DFT results

| formula | symmetry | functional | bulk resistivity times mean free path along the axis where the product is largest [×10⁻¹⁶ Ω m²] |
|---|---|---|---|
| Ta2Nb10InSn3 | Pmmm | DFT (r2SCAN) | 14.2 |